Simulation summary

| Compound | Space group | Case | Functional | Remark | Result |
|---|---|---|---|---|---|
| zinc-blende ZnS | F-43m | interstitial Li, in the lowest form on its migration path | hybrid DFT (HSE06) | not checked against measurements | relaxation volume of the defect with charge +1, electron chemical potential at the VBM 10.8 Å³; relaxation volume for q = +1, E_F at the CBM 20.9 Å³ |
| aqueous conversion of [Ce(C2H5NO2)2(OH)2(H2O)4]²⁺ (dodecahedral, singlet, ligand bound by 2 carboxyl O, protonated at amine N ×2) to [CeO(C2H5NO2)2(H2O)3]²⁺ (octahedral, singlet, ligand bound by 2 carboxyl O, protonated at amine N ×2) | - | balanced by liquid water; ligand, in any protonation state: glycinate | ωB97M-V/SMD//B3LYP-D4 with 12 explicit outer waters and a learned potential's vibrations | not checked against measurements; unsure by about 10 kJ/mol | standard Gibbs energy change at 25 °C 5.0 kJ/mol |
| reaction Sc(Me-amd)Cp2(g) + 1/2 Si2Cl6(g) → ScSi(s) + 2 CpH(g) + 2 C2H2(g) + N2(g) + 3 HCl(g) | - | Me-amd: N,N'-dimethylacetamidinate | ωB97M-V with measured sublimation enthalpies and rev-vdW-DF2's formation energy of the solid | this method missed its lab check | heat of reaction at 298 K (ΔH) 9.66 eV |
| a Si dangling bond (backed by two O and one Si) with added CH3 near the interface of SiO2 on Si0.75Ge0.25(110) strained to Si | - | 1.4 Å into the amorphous SiO2 from interface 1 | hybrid DFT (HSE06) | one site in one model; the site was built around H, so may be tight; a lower structure may be missing; not checked against measurements | dissociation energy into the defect plus a free CH₃ radical (positive if bound), charge 0 conserved 3.17 eV; E_b(CH₃) relative to the isolated CH₃ radical, E_b > 0 if bound, E_F = E_V of Si₀.₇₅Ge₀.₂₅ 2.82 eV; E_bind (gas-phase CH₃ radical reference, >0 = bound), E_F at midgap of Si₀.₇₅Ge₀.₂₅ 3.17 eV; binding energy of CH₃ (positive for bound) referenced to the free CH₃ radical, E_F at the conduction-band minimum of Si₀.₇₅Ge₀.₂₅ 3.17 eV |
| silicon carbide | F4̄3m | H interstitial at the C-core 90° Shockley partial dislocation, Burgers vector 1/6⟨112⟩, line along ⟨110⟩, glide plane (111), core structure: glide set, with the double-period reconstruction, one defect per 12.3 Å of line | DFT (r2SCAN) | - | d_min(H–X) in bulk, X = any neighboring atom, charge state +1 1.11 Å; Lowdin charge of H, bulk defect in charge state +1 0.27 e |
| β-Si₃N₄(0001) passivated by 6.0 NH₂ and 6.0 NH per nm² | - | etch step (*N)2SiF2 + HBr(g) → (*N)SiBrF2 + *NH (HBr breaking the Si-N back bond; once the site has reacted with 1 HF; the site also has a dative bond to *NH2), 1.50 nm² slab cell | r2SCAN+rVV10 | not checked against measurements; a proton is already shared or passed in the adsorbed state | pre-reaction adsorption energy, negative for a bound state -1.31 eV |
| Si3Ge (P-4m2) with Tl on 4.17% of the Si sites (1.5×10²¹ cm⁻³) | - | ordered alloy, periodic array of neutral dopants, site beside 2 Si and 2 Ge, at the undoped r2SCAN lattice, site symmetry mm2, no spin-orbit coupling | DFT (r2SCAN) | not checked against measurements; another form is close in energy, and other methods may prefer it | ΔE_VBM (doped minus undoped, host cores aligned) 0.332 eV; fraction of spectral weight preserved at the valence band edge 79 %; Tl contribution to the valence band maximum 10 %; ΔE_C on doping (host-core aligned) 0.103 eV; unfolded spectral weight of the conduction band minimum 93 %; Tl contribution to the conduction band minimum 1.8 % |
| reaction Ru(dmpd)2* → Ru(CH3C(CH)CHC(CH2)CH3)(dmpd)* + H* on Ru(0001) precovered with 0.6 dmpd per nm² | - | 1.59 nm² cell, dmpd: 2,4-dimethylpentadienyl | harmonic transition-state theory on rev-vdW-DF2 | this method missed its lab check on clean surfaces' barriers; may be too fast, as any rise to the separated fragments isn't counted | log10(k_1/s⁻¹), forward step, T = 200 °C 12.4; log10(k_1/s⁻¹), forward step, T = 300 °C 12.6; log10(k_1/s⁻¹), forward step, T = 400 °C 12.7 |
| amorphous InZnO_x (In/Zn = 5/1) | - | In atom (bonded to 6 O at 2.07 to 2.40 Å), quenched structure 5, no defects | DFT (r2SCAN) | such values missed their lab check, which had only other elements; a learned potential made the glass | ¹¹⁵In NMR quadrupolar coupling parameter C_Q -315 MHz; electric field gradient asymmetry parameter 0.05 |
| α-cristobalite SiO₂ (101) with silanol number α_OH = 4.9 nm⁻² (single silanols) | - | Ge atom (in GeH3O3; bonded to 2 H and O, and to O of the surface) of the adsorbed product of the step O-GeH3* + O3 → O-GeH2(OOOH)* (earlier: Ge2H6 binds at O-H and loses GeH3 as GeH4; GeH3 = germyl), θ = 0.61 nm⁻² | HSE06 ΔSCF on r2SCAN+rVV10 geometries | its lab check passed, but had no case like this; a 3p hole stands in for the 3d one; the product may have lower forms | Ge 3d5/2 core-level binding energy (CLBE, from the surface's pre-adsorption vacuum level, aligned to one measured peak) 37.75 eV |
| cubic diamond (carbon) | - | Se substitutional (SeC), net charge +1, electron spin 1/2, roughly Cs local symmetry | hybrid DFT (HSE06) | - | integrated spin density summed over all C sites 0.74 electrons; integrated spin density summed over all Se sites 0.26 electrons |
| aqueous species AsO(C₂H₃O₂)(OH)⁻ | - | trigonal pyramidal, singlet, ligand bound by 1 carboxyl O; ligand, in any protonation state: acetate | B3LYP-D4/C-PCM with no outer waters | - | d(As–O_carboxyl) 2.034 Å; As–O(oxido) bond length 1.682 Å; As–O_OH distance 1.848 Å |
| platinum dialuminide | Fm3̄m | S bound to the Al vacancy | RPBE on rescaled r2SCAN geometries | not checked against measurements; the lowest interstitial has a host atom off its site, which may take a high barrier to reach; in the undisturbed crystal it would dissolve less, bind to vacancies much more strongly and perhaps move faster | log10 of the vacancy-to-host-atom ratio at which half of the sulfur is trapped at 100 °C -8.3; log10 of the vacancy-to-host-atom ratio at which half of the sulfur is trapped at 400 °C -4.4; log10 of the vacancy-to-host-atom ratio at which half of the sulfur is trapped at 800 °C -2.7 |
| gas-phase reaction Hf(OMe)3(OtBu) → Hf(OMe)3 + OtBu | - | - | a collision-limit estimate on ωB97M-V//PBE0-D3(BJ) | not checked against measurements | maximum possible log10 k∞ at 200 °C, k∞ in s⁻¹ -34.6; maximum possible log10 k∞ at 300 °C, k∞ in s⁻¹ -25.0; maximum possible log10 k∞ at 400 °C, k∞ in s⁻¹ -18.2 |
| Al on Si's site near the interface of SiO2 on Si(001) (model 3) | - | 1.6 Å into the amorphous SiO2 from interface 2, at a site bonded to 4 O, Fermi level at the VBM of Si, against fcc Al and Si | HISS | one site in one model; a hybrid's energy for a metal is a doubtful reference; not checked against measurements | defect formation energy in charge state -1 0.46 eV |
| amorphous GaZnO_x (Ga/Zn = 1/2) | - | O atom (bonded to 2 Ga and 1 Zn at 1.83 to 1.93 Å) (the higher in coupling of 2 such), quenched structure 3, no defects | HSE06 on r2SCAN geometries | such values missed their lab check; a learned potential made the glass | ¹⁷O quadrupolar coupling constant C_Q 5.73 MHz |
| amorphous InZnO_x (In/Zn = 1/3) | - | O atom (bonded to 1 In and 3 Zn; to 2 In and 2 Zn without the defect; 3.70 Å from the defect) at an O vacancy holding one H (charge -1; as H on metal; the missing O was bonded to 1 In and 3 Zn; nearest metals Zn at 1.9 Å, Zn at 2.1 Å, Zn at 2.1 Å, In at 2.2 Å and Zn at 3.1 Å) | DFT (r2SCAN) | such values missed their lab check; a learned potential made the glass; it may ionize in a larger cell; metals trap two of the electrons, and in HSE06 such forms are almost never as stable as charge +1 | ¹⁷O quadrupolar coupling constant C_Q 3.64 MHz; electric field gradient asymmetry parameter 0.68 |
| HZO | Pc | W-H pair (W_Hf–Hᵢ), total magnetic moment 0 μB for q = +3 and 1 μB for q = +2 | HISS + one-dimensional multiphonon theory with HSE06 coupling | the pair isn't bound at some charges; from an extrapolated curve; other routes probably dominate; such values missed their lab check badly, and real capture can be far faster | σ_n(T = 300 K) for direct multiphonon capture of an electron at a defect of charge +3 1.4e-24 cm² |
| amorphous GaZnO_x (Ga/Zn = 1/5) | - | O atom (neighbours Ga at 1.86 Å (which has 4 O), Zn at 2.00 Å (4 O), Zn at 2.01 Å (2 O), Zn at 2.31 Å (4 O); 2.87 Å from the defect) at an O vacancy with one H 2.3 Å away (charge -1; as H on metal; the missing O was bonded to 1 Ga and 3 Zn; the metals nearest to the vacant site are Zn at 1.3 Å, Ga at 1.5 Å, Zn at 2.0 Å, Zn at 2.4 Å and Zn at 3.5 Å) | LAK ΔSCF on r2SCAN geometries | not checked against measurements; a learned potential made the glass; metals trap two of the electrons, and in HSE06 such forms are almost never as stable as charge +1; without the cell's charged background, about 0.2 eV higher per unit of positive charge | ΔE_B(O 1s) with respect to the pristine-film O average 0.25 eV |
| bare (110) face of RuAl | - | surface Al atom (bonded to 6 Ru and 3 Al, and to Ru of the adsorbate; 0.2 Å below the adsorbate-free surface's top heavy atom; one of 2 alike) beside intact adsorbed (benzene)(1,3-cyclohexadiene)ruthenium, θ = 1.00 nm⁻² | r2SCAN on r2SCAN+rVV10 geometries | partly dissociated, with a bond stretched by over 18%; at best metastable, as a reacted form is lower | ground-state QTAIM charge of Al 1.91 e; Bader atomic charge q(Al) in the core-hole final state, hole charge counted 0.51 e; range of initial-state Al 2p3/2 core-level shifts among like atoms (max − min) 0.20 eV |
| adsorbate-free Ta (110) facet | - | surface Ta atom (bonded to 10 Ta, and to 2 Cl of the adsorbate; 0.1 Å above the adsorbate-free surface's top heavy atom; one of 2 alike) beside reacted TaCl5 (split into Cl3Ta (on Ta) and 2 × Cl (on Ta)), θ = 0.81 nm⁻² | RPBE ΔSCF on r2SCAN+rVV10 geometries | its lab check passed, but had no case like this; other products may be lower | Ta 4f7/2 binding energy (referenced to the Fermi level, calibrated to one measured line) 22.16 eV; Ta 4f7/2 core-level shift with respect to the substrate line 0.60 eV |
| reaction Al(CH3)3* → Al(CH3)2* + CH3* on Al/Ni-terminated NiAl(110) precovered with 2.4 dmap per nm² | - | 1.64 nm² cell, dmap: 1-dimethylamino-2-propoxide | harmonic transition-state theory on rev-vdW-DF2 | this method missed its lab check on clean surfaces' barriers; the layer rearranges into a higher form than its reference, and a lower one may exist; the layer rearranges into a lower form than its reference; the layer has a lower arrangement that the search missed; the saddle has no imaginary mode on a rigid slab | log10 k_b (s⁻¹ per site, unit coverages) at 300 °C 8.0 |
| (111) surface of iridium with 25% of its fcc hollows occupied by oxygen in a 2×2 superstructure | - | C atom (bonded to H, 2 C and Ir; C-C 1.43 to 1.51 Å, C-Ir 2.18 Å; one of 4 alike) of intact adsorbed (1,3-cyclohexadiene)(methylcyclopentadienyl)iridium, θ = 0.98 nm⁻² | r2SCAN on r2SCAN+rVV10 geometries | partly dissociated, with a bond stretched by over 18%; a bond of the surface opens | ground-state QTAIM charge of C -0.10 e; Bader atomic charge q(C) in the core-hole final state, hole charge counted -1.13 e; core-hole-induced increase in the adsorbate's Bader electron count (overestimates CT) 0.82; range of initial-state C 1s core-level shifts among like atoms (max − min) 0.33 eV |
| tungstic oxide | P2₁/c | Pt at an interstitial site (Ptᵢ) | hybrid DFT (HSE06) | a lower state may be missing; spin-orbit coupling matters here, and is left out; less sure for a partly filled d or f shell; a charge may not be stable; the carriers may be the host's own; the host's gap is unsure; this method missed its lab check | charge-state transition level (5+/4+) referenced to the VBM 0.45 eV; charge-state transition level (5+/4+) under the CBM 2.71 eV |
| HfO₂ (amorphous, 6.7 surface OH per nm²) | - | C atom (bonded to 3 H and C; one of 2 alike) of intact adsorbed SiH3(NEt2), θ = 0.84 nm⁻² | PBEsol ΔSCF on r2SCAN+rVV10 geometries | not checked against measurements; one small patch, and a learned potential made the glass | core-level C 1s binding-energy shift (relative to C bonded to 3 H and C in gaseous SiH3(NEt2)) -1.14 eV |
| F-43m 3C-SiC with 1.56% Pb occupancy of the C site (7.6×10²⁰ cm⁻³) | - | neutral dopants in a periodic supercell, undoped r2SCAN lattice parameters, without SOC | LAK on r2SCAN geometries | not checked against measurements | computed centroid of the Pb p-derived gap state above the VBM 1.14 eV; computed onset of the Pb p impurity band in the band gap, measured from the valence band top 0.77 eV; computed upper edge of the Pb p gap level relative to the VBM 1.43 eV; in-gap Pb p-level filling 100 %; Pb p gap level, fraction on Pb 32 % |
| Sn solute at the bcc Mo Σ13 (431)[1̄11] STGB | - | substitutional solute on the Mo site, 3.95 atoms nm⁻² | PBEsol + Landauer transport | the same calculation in r2SCAN missed its lab check on pure metals' clean boundaries; may not be converged | ΔRA relative to the clean boundary 0.243 fΩ m²; resistance–area product (RA) 1.01 fΩ m²; mean electron reflectance 55.4 %; specific Landauer conductance (per unit area) 0.5464 ×10¹⁵ S/m² |
| Al/V co-doped tetragonal ZrO₂ (P42/nmc) with 3.12% Al and 3.12% V on the cation sites | - | zero pressure, one Zr₃₀AlVO₆₄ SQS | DFT (r2SCAN) | not checked against measurements | one third of the trace of the optical dielectric tensor 5.07 |
| aqueous [FeI₂(H₂O)₄]⁺ ion | - | octahedral, S = 5/2 | ωB97M-V/SMD//B3LYP-D4 with no outer waters | - | E_HOMO -8.915 eV; energy of the lowest unoccupied molecular orbital (which may be diffuse) -1.956 eV; implicit-solvent free energy of solvation -377.1 kJ/mol; μ (center-of-mass origin) 19.12 D |
| the transition state of the gas-phase protolysis Pt(CH3)2CpI + HI → Pt(CH3)CpI2 + CH4 | - | singlet path, step 2 of 2 | ωB97X-D3(BJ) | - | H–C distance (bond formed in the reaction) 1.12 Å; Mayer bond order of the H–C bond formed in the reaction 0.81 |
| O vacancy in amorphous In2O3 (in cells of 150 atoms) | - | site average | DFT (r2SCAN) | a learned potential made the glass; not checked against measurements | minimum one-hop energy barrier for vacancy migration, charge +2 0.61 eV |
| the aqueous cleavage of the Nb-N bond of NbO(OH)2-NHNbO(OH)2 (a cluster model of the oxidised surface of a nitride of Nb) by acid hydrolysis with H3O⁺ | - | 3 further explicit waters, etchant at 1 mol/L, hydrolysis | ωB97M-V/SMD//B3LYP-D4 | this method missed its lab check; the change with temperature is unreliable; the metal has fewer neighbors than in many solids, so may react far more easily than its film; the metal may hold too few waters; ωB97M-V's barriers on metals are below measured ones; forms with a further bridge, which can be much lower, were left out | Δ‡G at 80 °C (greatest increase from the reactants or any preceding local minimum) 23.3 kJ/mol; common logarithm of the transition-state theory (TST) rate per bond per second in 1 molar etchant at 80 °C 9.4; Δ‡G at 160 °C (greatest increase from the reactants or any preceding local minimum) 22.0 kJ/mol; common logarithm of the transition-state theory (TST) rate per bond per second in 1 molar etchant at 160 °C 10.3 |